Computed values

HSE06 at r2SCAN's lattice gives a Be_Ga-Si_Ga pair in wurtzite gallium(III) nitride in No. 186 (charge 0, Cs symmetry, local vibrational mode: the 3rd highest of 9, mainly a stretch of N-Si) (remark: may lie within the host's longitudinal optical band) a harmonic wavenumber of 774 cm^-1.
HSEsol gives a Ta_Sn-Zn_Sn pair in rutile stannic oxide (most favourable atomic arrangement for each defect charge) (remark: not checked against measurements) a relaxation volume for q = +1, EF at the VBM of 0.5 Å³ and a charge-state +1 relaxation volume, Fermi level pinned to the conduction band edge of 9.0 Å³.